DFT results

- RuTiO$_4$ (ruthenium titanium oxide) (space group Cmmm, orthorhombic), (010) slab, 10.0-Å-thick slab: DFT (PBE) density of states within about 0.2 eV of the Fermi energy 0.479 states/eV per atom, spin polarization ratio near the Fermi energy -21.15 %, maximum local spin moment 0.846 μB
- Ni-In compound Ni$_2$In$_3$ (space group P$\bar{3}$m1, trigonal): DFT-LDA density of states within about 0.2 eV of the Fermi energy 0.337 states/eV per atom
- Fe-Co compound FeCo$_3$, (001)-oriented film, thickness ≈ 8 Å, indexed as {111} in the underlying cubic cell, Al substituted for the outermost Fe: vdW-DF-cx density of states within about 0.2 eV of the Fermi energy 1.210 states/eV per atom, spin polarization ratio near the Fermi energy -52.48 %, maximum local spin moment 1.478 μB
- Ce-Ga-Al compound CeGa$_2$Al$_2$ (space group I4/mmm, tetragonal): DFT (PBE) (remark: doubtful) density of states within about 0.2 eV of the Fermi energy 1.533 states/eV per atom, spin polarization ratio near the Fermi energy 63.57 %
- AgFeAs (silver iron arsenide) (space group P4/nmm, tetragonal), (001) slab, 12.0-Å-thick slab: DFT (PBEsol) (remark: doubtful) density of states within about 0.2 eV of the Fermi energy 0.495 states/eV per atom
- Cu3Au-type VIr$_3$: r2SCAN meta-GGA density of states within about 0.2 eV of the Fermi energy 0.478 states/eV per atom, mean magnitude of the group velocity on the Fermi surface 5.181 10⁵ m/s
- Li-Pt compound Li$_2$Pt (space group P6/mmm, hexagonal): r2SCAN meta-GGA density of states within about 0.2 eV of the Fermi energy 0.215 states/eV per atom, mean magnitude of the group velocity on the Fermi surface 8.704 10⁵ m/s
- Zr$_3$RuW$_2$Si$_3$ (zirconium ruthenium tungsten silicide), (010)-oriented film, film thickness ca. 12 Å, Miller–Bravais indices {10-10} in the underlying hexagonal lattice: PBEsol+SOC density of states within about 0.2 eV of the Fermi energy 0.758 states/eV per atom
- Ta$_5$MoC$_6$ (tantalum molybdenum carbide) (space group C2/m, monoclinic), (100) slab, 9.4-Å-thick slab: r2SCAN meta-GGA density of states within about 0.2 eV of the Fermi energy 0.268 states/eV per atom
- ordered Hf$_{0.5}$Zr$_{0.5}$Si(010) slab (space group Pmc2$_1$, orthorhombic), 5.3-Å-thick slab: DFT (PBEsol) density of states within about 0.2 eV of the Fermi energy 1.025 states/eV per atom
- Au3CuIn2, (110) film, about 8 Å thick, with Al for the outermost In: r²SCAN+SOC (remark: doubtful) density of states within about 0.2 eV of the Fermi energy 0.329 states/eV per atom
- Ta-Al compound TaAl (space group R$\bar{3}$m, rhombohedral), (10$\bar{1}$0) slab, 5.1-Å-thick slab: DFT (PBE) density of states within about 0.2 eV of the Fermi energy 0.837 states/eV per atom